First-principles data

Ca-doped antipolar orthorhombic Pbca HfO2 with 3.12% Ca on the cation sites and 1.56% charge-compensating O vacancies on the O sites, on a (001) polar-phase template at -2% epitaxial strain, in its own energetically favored orientation, one Hf31CaO63 quasirandom configuration by r2SCAN+rVV10 -> mean net Bader charge of Ca 1.58 e, mean net Bader charge of Hf 2.73 e, mean net Bader charge of O -1.37 e